Computed values

ZrCo2P2 in P-3m1, No. 164, +3% uniaxial strain along [11-20]; LDA; density of states N(E) averaged over approximately EF ± 0.2 eV 0.841 states/eV per atom
CdAg5 in F-43m; PBEsol; min. optical phonon freq. at Γ (imag. as negative) -49.39 cm⁻¹